Relaxed structures from a DFT study of these cases:
- an inhibitor layer of dichlorodimethylsilane (bound by SiMe2Cl2 + H* → SiC2H6Cl* + HCl) on amorphous HfO2 with 6.7 OH per nm²
- a full inhibitor layer of dichlorodimethylsilane (bound by SiMe2Cl2 + H* → SiC2H6Cl* + HCl) on amorphous HfO2 with 6.7 OH per nm²

They can include metastable forms and reference structures, such as a clean host or a free molecule. Learned potentials proposed many of the starting structures, and made any amorphous part.

A slab (C6Cl3H29Hf28O63Si3), relaxed in r2SCAN+rVV10 with the first 49 atoms held:
132
Lattice="11.0452 0 0 -0.3012 10.8186 0 0 0 30" pbc="T T F"
H 3.936 6.808 6
O 4.147 7.473 6.655
H 0.503 1.544 7.021
H 2.618 3.776 7.005
O 1.034 0.885 7.479
O 1.971 3.436 7.627
H 6.892 8.544 7.691
O 1.544 9.102 7.87
O 9.528 8.735 8.066
Hf 3.057 7.979 8.209
H 4.377 10.627 8.22
O 2.018 6.307 8.3
O 4.565 9.685 8.312
O 6.901 8.257 8.61
Hf -0.088 9.996 8.559
O 10.165 4.413 8.75
Hf 2.333 1.742 8.914
O 4.261 1.958 8.916
Hf 1.026 4.792 8.981
H 6.879 6.044 8.958
O 9.872 0.572 9.287
O 6.962 5.309 9.578
O 7.571 2.533 9.751
Hf 8.725 8.243 9.782
O 1.72 0.124 9.932
Hf 5.617 9.168 10.042
O 1.548 3.061 10.13
Hf 8.717 4.309 10.109
O 3.958 7.954 10.117
Hf 5.618 2.347 10.356
O 9.403 6.454 10.389
O 10.53 9.066 10.431
O 5.564 0.263 10.567
Hf 8.797 1.012 10.78
O 7.66 9.826 10.836
O 0.983 5.385 10.872
O 5.046 4.194 10.951
O 6.887 7.56 10.973
O 9.74 2.813 11.216
Hf 6.206 5.764 11.69
O 1.466 8.172 11.661
Hf 0.733 10.249 11.7
Hf -0.152 6.857 11.828
Hf 0.517 3.438 11.92
O 7.726 4.499 11.956
O 4.279 2.079 12.061
O 6.846 1.814 12.203
Hf 3.387 7.977 12.179
O 5.192 9.052 12.168
O 9.967 0.189 12.26
O 0.999 1.494 12.354
O 4.175 6.125 12.352
Hf 5.184 0.306 12.642
O 10.271 5.041 12.575
O 2.781 10.192 12.564
Hf 4.034 3.954 12.811
O 9.4 8.117 12.822
Hf 7.374 8.661 12.766
O 2.064 4.02 13.152
O 6.774 6.858 13.466
O 6.735 10.45 13.484
Hf 7.459 3.159 13.584
O 5.791 4.325 13.615
O 0.438 9.919 13.732
O 0.413 6.858 13.89
Hf 10.771 1.074 13.989
O -0.065 3.163 14.189
O 2.998 8.105 14.249
O 8.844 1.765 14.322
O 4.501 -0.001 14.54
Hf 10.247 5.151 14.556
O 3.839 2.779 14.82
O 8.286 4.724 14.848
Hf 10.153 8.622 14.758
Hf 2.251 10.078 14.752
O 6.472 1.855 14.913
H 5.631 5.102 14.932
O 7.867 8.717 14.947
O 1.526 1.242 15.09
Hf 1.86 3.348 15.108
Hf 7.865 0.174 15.157
O 3.187 5.208 15.165
Hf 7.512 6.64 15.419
Hf 1.899 6.81 15.37
O 9.576 10.526 15.373
O 9.546 6.836 15.573
O 0.739 5.033 15.82
O 5.755 5.538 15.842
Hf 4.817 1.454 15.918
O 0.967 8.634 15.856
O 3.075 10.807 16.658
O 6.558 0.168 16.815
Hf 4.171 4.883 16.963
O 2.498 3.469 17.19
O 2.893 6.627 17.219
H 0.035 1.588 17.306
O 5.113 2.986 17.334
H 2.789 0.169 17.403
O 7.438 6.93 17.412
H 10.435 3.242 17.457
H 8.083 3.966 17.757
H 8.495 9.164 17.855
C -0.058 2.451 17.972
H 10.552 6.21 18.015
H 2.915 7.172 18.009
H 5.658 2.898 18.126
H 5.401 8.2 18.096
Si 6.44 10.387 18.34
H 9.155 0.007 18.374
H 4.19 9.479 18.373
Si 1.615 3.045 18.505
H 10.154 7.807 18.65
C 8.221 9.953 18.559
C 7.976 4.422 18.746
O 4.816 5.398 18.721
Si 8.192 6.267 18.674
C 5.166 9.096 18.677
H 10.4 2.143 18.841
C 9.986 6.738 18.788
H 6.977 4.203 19.122
H 1.277 5.32 19.331
H 5.105 6.08 19.329
Cl 2.531 1.395 19.41
H 8.7 3.964 19.423
H 8.422 9.59 19.567
Cl 6.37 1.146 19.664
H 5.146 8.832 19.735
C 1.637 4.387 19.768
H 10.379 6.455 19.767
H 2.658 4.547 20.123
Cl 7.295 6.978 20.44
H 1.008 4.136 20.623
